Calculated properties

Sr<sub>3</sub>GaN<sub>3</sub> (Pnma, no. 62)
functional: r²SCAN+SOC
spin splitting of the valence band: 0.00 meV
valence-band spin-splitting coefficient α: 0.00 eV Å
spin-orbit-induced spin splitting in the conduction band: 0.00 meV
spin-splitting coefficient α<sub>CB</sub>: 0.00 eV Å

RTA (RbTiO(AsO<sub>4</sub>))
functional: r²SCAN+SOC
spin splitting of the valence band: 0.00 meV
spin-orbit-induced spin splitting in the conduction band: 0.00 meV

Rb<sub>2</sub>CdI<sub>2</sub>Cl<sub>2</sub> (Ama2, no. 40)
functional: r²SCAN+SOC
spin splitting of the valence band: 0.00 meV
spin-orbit-induced spin splitting in the conduction band: 0.00 meV
spin-splitting coefficient α<sub>CB</sub>: 0.14 eV Å

FrNa<sub>2</sub>SbS<sub>4</sub> (I-42m, no. 121)
functional: r²SCAN+SOC
spin splitting of the valence band: 0.00 meV
spin-orbit-induced spin splitting in the conduction band: 0.00 meV